Simulation summary

Formula & Case & Method & Remark & ¹¹⁵In NMR quadrupolar coupling parameter C_Q [MHz] \\
\hline
low-density amorphous InGaZnO$_4$ (5.24 g/cm³) & In atom (bonded to 6 O at 2.06 to 2.24 Å), melt-quench model no. 6, without defects & r2SCAN with semicore states & such values missed their lab check, which had only other elements; a learned potential made the glass & -76 \\